Computed values

wurtzite GaN (space group P63mc), W on Ga's site, net spin 0 μB at charge +3 and 1 μB at charge +2 by HSE (remark: such values missed their lab check) -> PL FWHM (0 K, electron capture, initial charge +3) 0.43 eV, PL band width W(0 K) for hole capture by the +2 state 0.45 eV